Task: estimate the PBEsol on HSE06 geometries result for a nearest-neighbor Va$_\text{Mg}$–Va$_\text{Mg}$ pair in MgO (charge -2, spin 1, about D2h symmetry, nucleus: Mg with 6 O at 2.04 to 2.16 Å, 2.11 Å from the atom with the most spin, mean of 4 alike) (remark: the isotropic part lacks core polarization).
Answer: isotropic part of the ²⁵Mg hyperfine tensor 1.30 MHz and anisotropic ²⁵Mg hyperfine coupling constant b (A∥ = a + 2b) -0.09 MHz

Q: What does DD-PBE0 on HSE06 geometries give for a nearest-neighbor Mg$_\text{Si}$–B$_\text{Si}$ pair in alpha-quartz SiO$_2$ (P3$_2$21) (charge -2, spin 1/2, about C1 symmetry, nucleus: Mg with 4 O at 1.87 to 2.00 Å, part of the defect, 2.0 Å from the atom with the most spin) (remark: the isotropic part lacks core polarization)?
A: The isotropic part of the ²⁵Mg hyperfine tensor is 2.97 MHz and the anisotropic ²⁵Mg hyperfine coupling constant b (A∥ = a + 2b) is -0.25 MHz.